DFT results

When ordered In$_{0.5}$Ga$_{0.5}$Sb [P4/mmm, #123] is calculated with SevenNet-0 (machine-learned potential), the atomic volume is 26 Å³ per atom.
When NbTi$_{2}$W$_{3}$N$_{6}$ [P3m1, #156] is calculated with GGA-PBEsol, the formation energy from the elements is -1.0 eV per atom.
We ran GGA-PBEsol on HfZr$_{2}$CN$_{2}$ [P3m1, #156] (+1.2% uniaxial strain along [0001]) and found that its atomic volume is 12 Å³ per atom.
We ran r2SCAN+rVV10 on AlB$_{2}$N$_{3}$ [R32, #155] (at 2 GPa) and found that its average electron effective mass is 0.62 m₀.